Simulation summary

compound, space group, system, theory, remark, result
"Hf0.5Zr0.5O2:Ba,W (6.25 and 6.25 cat%, respectively) in the monoclinic P21/c phase", -, "unstressed, disorder represented by a single Hf14Zr14Ba2W2O64 quasirandom cell", r²SCAN+rVV10, -, density 7.817 g/cm³; effective polar phonon frequency 296 cm-1
amorphous In-Ga oxide (In:Ga = 1:5), -, "Ga atom (bonded to 5 O; 1.87 Å from the defect) at an O vacancy (charge +2; the missing O was bonded to 3 Ga; nearest metals Ga at 1.9 Å, Ga at 1.9 Å, Ga at 2.0 Å, Ga at 3.5 Å and Ga at 3.6 Å)", r2SCAN meta-GGA, such values missed their lab check; a learned potential made the glass, quadrupole coupling C_Q of ⁷¹Ga -24.3 MHz; field-gradient asymmetry η 0.85
a free-standing (001) film of 6 cation layers cut from polar orthorhombic (Pca21) Hf0.5Zr0.5O2, -, "polar axis c, Hf and Zr in alternate planes, 1×2 cell, with 2 × (OH⁻ added on the positive face and H⁺ added on the negative face), doped with 1 N for O and 1 F for O per 53 Å² cell, dopants in the middle layers", r²SCAN+rVV10, not checked against measurements, mean change on doping in the bond vectors of cation layer 1 (counted from the polarization's positive face) 0.05 Å; mean change on doping in the bond vectors of cation layer 2 (counted from the polarization's positive face) 0.08 Å; mean change on doping in the bond vectors of cation layer 3 (counted from the polarization's positive face) 0.12 Å; mean change on doping in the bond vectors of cation layer 4 (counted from the polarization's positive face) 0.05 Å; mean change on doping in the bond vectors of cation layer 5 (counted from the polarization's positive face) 0.02 Å; mean change on doping in the bond vectors of cation layer 6 (counted from the polarization's positive face) 0.01 Å
zircon (ZrSiO4), -, "P–P complex (P_{Si}–P_{Si}), charge 0, Cs symmetry, local vibrational mode: the only one", PBEsol at r²SCAN's lattice, "its lab check passed, but had no case like this; the structure may be metastable in r2SCAN; may lie within the host's longitudinal optical band", harmonic wavenumber 1099 cm-1
OH-terminated amorphous Al2O3 (7.2 OH nm⁻²), -, "C atom (bonded to O and 3 C; one of 4 alike) of intact adsorbed Hf(OtBu)4, at a coverage of 0.45/nm²", PBEsol ΔSCF on r²SCAN+rVV10 geometries, "its lab check passed, but had no case like this; one small patch, and a learned potential made the glass; the surface is metastable, as it has a lower form; partly dissociated, with a bond stretched by over 18%; a bond of the surface opens", "core-level C 1s binding energy (from the vacuum level of the adsorbate-free surface, calibrated to one measured line) 291.44 eV"
monoclinic Ga2O3, -, "S–Li complex (S_{O}–Li_{Ga}), charge-state-specific ground-state geometry", HSE06 hybrid DFT, not checked against measurements, "lowest principal value of the elastic dipole (positive if it expands the crystal) (charge +2, Fermi level at the valence band top) 5.9 eV; middle principal value of the elastic dipole (positive if it expands the crystal) (charge +2, Fermi level at the valence band top) 14.5 eV; highest principal value of the elastic dipole (positive if it expands the crystal) (charge +2, Fermi level at the valence band top) 28.8 eV"
nitrided SiO2/Si0.75Ge0.25(110) (strained to Si), -, O atom (bonded to 2 Si at 1.61 to 1.64 Å with an angle of 159°; 3.1 Å from the defect's centre; 0.7 Å into the amorphous SiO2 from the interface) at a Si dangling bond (backed by two Si and one Ge) (charge 0; spin moment 1 μB; 0.7 Å into the Si0.75Ge0.25 from the interface) in a stack, r²SCAN ΔSCF on HSE06 geometries, atoms' shifts narrowly missed their lab check; one small model of the interface; the mean of any spin-split line, core-level O 1s binding-energy shift (relative to the mean line inside the amorphous SiO2 without the defect) -0.94 eV
SiH3SiH2(ads) on Si-terminated t-MoSi2(112) (I precoverage = 5.6 nm⁻²), -, surface cell area 1.24 nm², r²SCAN+rVV10//rev-vdW-DF2, "the same calculation in rev-vdW-DF2 missed its lab check on clean surfaces; the surface itself rearranges; the layer rearranges into a higher form than its reference, and a lower one may exist; the search may have missed a lower arrangement of the layer", formation energy (against SiH4(g) and H2(g)) -0.26 eV; change in adsorption energy from the clean surface (positive if weaker) 0.70 eV
"Hf0.5Zr0.5O2 (polar orthorhombic, No. 29) doped with Sr and Ta on 6.25% and 12.5% of the cation sites respectively", -, "no applied stress, random alloy modelled by one Hf13Zr13Ta4Sr2O64 SQS, single-domain, axis convention: 1 the longest axis, 3 parallel to P on the fluorite-referenced branch", r²SCAN+rVV10, not checked against measurements, "piezoelectric constant d33 -0.9 pm/V; piezoelectric constant d31 -4.2 pm/V; piezoelectric constant d32 -3.4 pm/V; piezoelectric constant d15 -2.1 pm/V; piezoelectric constant d24 11.4 pm/V; piezoelectric constant d33,f of a clamped film (along c) -3.17 pm/V"
"TiN/o-Hf0.5Zr0.5O2/TiN stack in short circuit ((001)-oriented Pca2_1 film, N-terminated (111) electrodes)", -, "8 cation planes thick, ordered alloy, rock-salt TiN strained to fit the film, abrupt single-domain model, polarization counted from cubic fluorite, with 1 O removed for each outermost cation at its top interface, polarized away from the top interface", RPBE on r²SCAN+rVV10 geometries, not checked against measurements; an electrode reconstructed in the reference capacitor; includes any change in the interface's reconstruction, "energy change from the stoichiometric interface (relative to O2 at 0 K, uncorrected) 1.51 eV per O removed"
"the aqueous cleavage of the Ge-Ge bond of Ge(OH)2-Ge on an edge of a ten-atom cage cut from germanium and capped with H, as on a (100) face (a cluster model of germanium) by OH⁻", -, "3 further explicit waters, etchant at 1 mol/L, associative path", ωB97M-V/C-PCM//B3LYP-D4, this method missed its lab check, "Gibbs energy of the reactant complex relative to the separated reactants (25 °C) 5.9 kJ/mol; Gibbs energy of the first transition state relative to the separated reactants (Ge-O forms, 25 °C) 36.7 kJ/mol; Gibbs energy of the first intermediate relative to the separated reactants (adduct, 25 °C) 16.3 kJ/mol; Gibbs energy of the second transition state relative to the separated reactants (Ge-Ge breaks, 25 °C) 28.3 kJ/mol; Gibbs energy of the second intermediate relative to the separated reactants (with the bond broken and a new group on the center, 25 °C) 13.9 kJ/mol; Gibbs energy of the third transition state relative to the separated reactants (H transfer, 25 °C) 65.8 kJ/mol"
"H-containing amorphous SiBCN (8 at.% H, simulated as Si28B24N54C8H10)", -, "reaction B-C + HBr → B-Br + H-C of one molecule with one B-C bond, at one 1.61 Å bond picked for a low transition state and for a low product, with the attacked B bonded to 2 N and 1 C, and the leaving C to 4 B at angles of 109°, 111° and 118° to the bond", transition-state theory on r²SCAN+rVV10, not checked against measurements; the glass is a bond-switching model; no tunnelling or back reaction, "log10 of the prefactor in s⁻¹ (including the zero-point term, 25 °C) 13.3; log10 of the prefactor in s⁻¹ (including the zero-point term, 400 °C) 12.9; log10 of the prefactor in s⁻¹ (including the zero-point term, 900 °C) 12.8"
glassy Si4O5N2, -, "reaction Si-N + HBr → Si-Br + H-N of one molecule with one Si-N bond, TS, typical Si–N bond of 1.73 Å, attacked Si: 3 O, 1 N, leaving N: 3 Si at 111°, 117° to the bond", r²SCAN+rVV10, a learned potential made the glass; the highest of 2 saddles; the attacked bond doesn't fully break, Bader charge of the attacked Si 3.22 e; Bader charge of the leaving N -2.14 e; Bader charge of the molecule's Br -0.52 e; Bader charge of the transferred H 0.37 e
zirconium nitride (ZrN), Fm-3m, "isotropic in-plane tensile strain, (110) orientation, out-of-plane lattice spacing optimized", r2SCAN meta-GGA, past the first instability in r2SCAN, mean in-plane true stress (at 22% biaxial strain) 50.7 GPa; mean in-plane true stress (at 24% biaxial strain) 51.2 GPa; mean in-plane true stress (at 26% biaxial strain) 51.5 GPa; mean in-plane true stress (at 28% biaxial strain) 51.1 GPa; mean in-plane true stress (at 30% biaxial strain) 50.5 GPa
reaction Ir(cod)(Cp)* → Ir(cyclo[CCH2CH2CHCHCH2CH2CH])(Cp)* + H* on Ir(211) precovered with 7.7 CO per nm², -, "1.82 nm² cell, cod: 1,5-cyclooctadiene", rev-vdW-DF2, -, C-H distance in the transition state (breaking bond) 1.61 Å; magnitude of the transition state's imaginary frequency (rigid slab) 729 cm-1; net Bader charge on the adsorbate in the transition state 0.48 e; zero-point correction to the forward barrier -0.16 eV
ferromagnetic Co(0001) slab with one Pd-for-Co substitution 1.9 Å below the surface, -, -, BEEF-vdW on rescaled rev-vdW-DF2 geometries, the same calculation in rev-vdW-DF2 missed its lab check on pure metals, "substitution energy (Pd taken from solid Pd, Co returned to ferromagnetic solid Co) 0.55 eV; segregation energy (from the like site 4.0 Å deep, negative if this site is favored) 0.13 eV"
O vacancy near an interface of the ZrO2/SiO2/Si(001) stack, -, "2.3 Å into the amorphous SiO2 from interface 3, the second interface of SiO2 with ZrO2, at a site bonded to 2 Si, Fermi level at the VBM of Si, against O2 molecules", HSE06 hybrid DFT, one site in one model; includes a wider rearrangement of the stack; not converged with the cell's size; not checked against measurements, formation energy (charge +2) 5.58 eV
hydroxylated hexagonal La2O3(0001) surface at a coverage of 10.0 OH nm⁻², -, "O atom (in C6H17N2OZr; bonded to H and Zr, and to La of the surface; accepting an H bond from O) of the adsorbed product of the step O-Zr(NEtMe)3* + H2O → O-Zr(NEtMe)2(OH)* + HNEtMe (earlier: Zr(NEtMe)4 binds at O-H and loses NEtMe as HNEtMe), at a coverage of 0.83/nm²", r²SCAN+rVV10, "one of several forms of this termination; the surface is metastable, as it has a lower form; the product may have lower forms", bond length O-H 0.96 Å; bond length O-Zr 2.12 Å; bond length O-La (to the surface) 2.63 Å; hydrogen-bond length from H to its acceptor (accepted from O) 1.92 Å; height above the adsorbate-free surface's top heavy atom 0.7 Å
InN, P63mc, "wurtzite structure, in tension along [0001], other stresses relaxed", r2SCAN meta-GGA, -, "transverse strain (perpendicular to the load and to [2-1-10], at 15% tensile strain) -2.4 %; transverse strain (perpendicular to the load and to [2-1-10], at 16.3% tensile strain) -2.3 %; transverse strain (perpendicular to the load and to [2-1-10], at 16.9% tensile strain) -2.3 %; transverse strain (perpendicular to the load and to [2-1-10], at 17.5% tensile strain) -2.3 %; transverse strain (perpendicular to the load and to [2-1-10], at 18.1% tensile strain) -2.2 %; transverse strain (perpendicular to the load and to [2-1-10], at 18.8% tensile strain) -2.1 %"
Ga7AlAs8, F-43m, "Zr on Ga's site, an ordered alloy, on the 24g site with 4 As neighbours at a mean 2.46 Å, with the pure elements as reservoirs", HSE06 hybrid DFT, a hybrid suits this metal reservoir poorly; not checked against measurements, formation energy with Fermi level in mid gap 0.63 eV; most stable charge with Fermi level in mid gap 1 e; formation energy with Fermi level at valence band top (charge +1) -0.12 eV; formation energy with Fermi level at valence band top (charge 0) 0.96 eV
reaction N2* → 2 N* on Sc/Si-terminated ScSi(010) (axes c < a < b), -, -, optB88-vdW//rev-vdW-DF2, not checked against measurements, reaction energy (each species adsorbed separately) -1.19 eV
near-interface O interstitial in Al2O3/Si(001), -, "0.7 Å into the Si from interface 2, the lower (001) face of Si against Al2O3, bonded to 2 Si at charge 0, Fermi level at the VBM of Si, against O2 molecules", HSE06 hybrid DFT, one site in one model; not checked against measurements, formation energy (charge 0) -3.83 eV
indium gallium zinc oxide (InGaZnO4), P2/m, "vacancy–Al complex (Va_{Ga}–Al_{Ga}), row-ordered Ga/Zn, charge state -3, C1 symmetry", PBEsol at r²SCAN's lattice, -, mean distance from Al to 2 O neighbours (for the defect's Al) 1.789 Å
hafnium boride (HfB2), P6/mmm, "vacancy-mediated La diffusion, substitutional on the Hf site, paired with a Hf vacancy, chemical potentials limited by the elemental phases or spontaneous vacancy formation, competing compounds neglected", RPBE on r²SCAN geometries, the same calculation in r2SCAN missed its lab check; may not be converged with the cell's size; diffusion in real samples may be far faster, activation energy of diffusion with equilibrium vacancies (Hf-rich) 10.41 eV; activation energy of diffusion with equilibrium vacancies (B-rich) 7.48 eV